First-principles data

Crystal & Space group & System & Method & Remark & Result \\
\hline
trigonal InGaSe2 & P3m1 & +1.5% (0001) biaxial strain, out-of-plane dimension fixed & PBE+D3(BJ) & - & energy relative to the unstrained cell 3.167 meV/atom; mean in-plane stress, positive in tension 1.371 GPa \\
MnCo2 & P-3m1 & -1% uniaxial strain along [1-100] & PET-OMat-S (machine-learned potential) & - & energy relative to the unstrained cell 1.205 meV/atom; uniaxial stress, positive in tension -3.853 GPa \\
orthorhombic WGeSi & Cmcm & +2% (010) biaxial strain, out-of-plane dimension fixed & DFT-PBE & - & energy relative to the unstrained cell 15.52 meV/atom; mean in-plane stress, positive in tension 8.719 GPa \\
chalcopyrite magnesium silicon nitride & I-42d & ε_[110] = -0.75%, uniaxial & DFT-PBE & - & energy relative to the unstrained cell 0.389 meV/atom; uniaxial stress, positive in tension -1.493 GPa \\
zinc-blende GeC & F-43m & +2.4% uniaxial strain along [111] & DFT-PBE & - & energy relative to the unstrained cell 8.572 meV/atom; uniaxial stress, positive in tension 9.242 GPa \\
trigonal Bi2Se & P-3m1 & ε_[11-20] = +3.6%, uniaxial & GFN1-xTB (tight binding) & doubtful: it relaxed to a cell whose proportions differ from the given one's by over 8% & energy relative to the unstrained cell -1.532 meV/atom; uniaxial stress, positive in tension 1.242 GPa \\
monoclinic Ga7AlP6Sb2 & Pm & biaxially strained by -1% in the (001) plane & GFN1-xTB (tight binding) & - & energy relative to the unstrained cell 1.719 meV/atom; mean in-plane stress, positive in tension -1.172 GPa \\
full-Heusler NbFe2Al & Fm-3m & +1.5% biaxial strain in the (001) plane, other dimensions held & DFT-PBE & - & energy relative to the unstrained cell 8.267 meV/atom; mean in-plane stress, positive in tension 7.126 GPa \\